monoclinic hafnium oxide, pair made of substitutional La on the Hf site and substitutional Nb on the Hf site (La_Hf–Nb_Hf), charge +2, spin 1, about C1 symmetry
functional: DD-PBE0 on HSE06 geometries
summed spin population Σρ(Hf): -0.07 electrons
summed spin population Σρ(La): 0.03 electrons
summed spin population Σρ(Nb): 0.00 electrons
summed spin population Σρ(O): 2.04 electrons